Simulation summary

r2SCAN meta-GGA predicts that CmIrO4 in P21/c has a N(EF) of 0.29 per eV per atom.
r2SCAN meta-GGA predicts that Mg8Pt2Si in Immm has a CIE L* of 80, a colour parameter a* of 0.00, a CIELAB b* of -3 and a CIELAB chroma C* of 3.
r2SCAN meta-GGA predicts that FrCuCoS2 in I-4m2 has a number of electrons in occupied 3d states per Cu atom of 9.7, an occupied Cu 3d band centre relative to the VBM of -2.20 eV, a number of electrons in occupied 3d states per Co atom of 7.5, an occupied Co 3d band centre relative to the VBM of -2.70 eV, a number of electrons in occupied 3p states per S atom of 5.1 and an occupied S 3p band centre relative to the VBM of -3.85 eV.
r2SCAN+U predicts that Zn2NiV3O8 in C2 has a single-crystal elastic constant C44 of 60.3 GPa, a single-crystal elastic constant C55 of 54.1 GPa, a single-crystal elastic constant C66 of 48.1 GPa, a single-crystal elastic constant C15 of -18.4 GPa, a single-crystal elastic constant C25 of 12.3 GPa and a single-crystal elastic constant C35 of -1.6 GPa.
r2SCAN+rVV10 predicts that Y4GeSb2Se in P2/m has a Fermi-level DOS projected onto Y 4d orbitals (per eV per Y atom) of 0.15, a Fermi-level DOS projected onto Ge 4s orbitals (per eV per Ge atom) of 0.001, a Fermi-level DOS projected onto Ge 4p orbitals (per eV per Ge atom) of 0.19, a Fermi-level DOS projected onto Sb 5s orbitals (per eV per Sb atom) of 0.001, a Fermi-level DOS projected onto Sb 5p orbitals (per eV per Sb atom) of 0.11 and a Fermi-level DOS projected onto Se 4p orbitals (per eV per Se atom) of 0.025.
r2SCAN meta-GGA gives Ca2NiRuGe2 in P-4m2 an ε1 at 633 nm of -1.9 and an ε″(633 nm) of 14.
r2SCAN+rVV10 gives C15H14BrMnN2O3S in P-1 an electron effective mass m* of 25.00 m_0.
HSE06 hybrid DFT gives CsGdCoO3 in Cmcm a calculated lowest direct bandgap of 2.54 eV.
r2SCAN meta-GGA predicts that Ca2RuIr3Si4 in P-4m2 has a density of states at the Fermi level with spin-orbit coupling of 0.41 per eV per atom and an E_coh (SOC) of 5.71 eV atom⁻¹.
r2SCAN shifted to the HSE06 gap gives TmP5O14 in C2/c a refractive index at 589 nm normal to the bc plane of 1.59, a real part of the refractive index for E ∥ b at 589 nm of 1.61 and a refractive index for 589 nm light polarised parallel to the c-axis of 1.62.
r2SCAN shifted to the HSE06 gap predicts that Ag2USb2S6 in C2/m has a long-wavelength limit of the optical refractive index n∞ of 3.12, a high-frequency dielectric constant ε∞ of 9.70, a n(589 nm) of 3.87, a static electronic birefringence of 0.569, an optical birefringence at 589 nm of 1.416 and a threshold energy for direct absorption of 1 per micrometer of 1.78 eV.
r2SCAN meta-GGA predicts that V5CrMn6 in Immm has a volume per atom of 13.5 A^3/atom.
r2SCAN+U shifted to the HSE06 gap gives Cs2NaV3F12 in R-3 a n⊥c (λ = 589 nm) of 1.52 and a refractive index for 589 nm light polarised parallel to the c-axis of 1.55.
r2SCAN meta-GGA predicts that Hf3WFe8 in R3m has a saturation magnetization of 1.13 T and a DOS spin polarization at EF of 6 %.
r2SCAN meta-GGA gives CuReF6 in Cc a saturation magnetization of 0.23 T.
r2SCAN meta-GGA predicts that KBa2LaF8 in I-4m2 has an electron effective mass m* of 23.00 m_0.